- Pb2CoWO6 (C2/m): r²SCAN+U volumetric mass density 9.78 g cm⁻³, E_compound − E_competing phases 18 meV/atom
- AlAu4 (P2_13, cubic): r²SCAN volumetric mass density 15.93 g cm⁻³, E_compound − E_competing phases -12 meV/atom, E_coh 3.67 eV atom⁻¹, electronic density of states at the Fermi level N(E_F) 0.28 per eV per atom [observed: AlAu4 (cubic, P4132): density 16.2 g/cm³]